Simulation summary

We ran RPBE on Mg2TiSiO6 (space group R3) (remark: doubtful: it includes the strain energy of another functional's geometry) and found that its ΔHf is -2.57 eV/atom.
We ran SevenNet-l3i5 (machine-learned potential) on the barium calcium titanium oxide BaCaTi2O6 (space group P4mm) and found that its ΔHf is -3.09 eV/atom.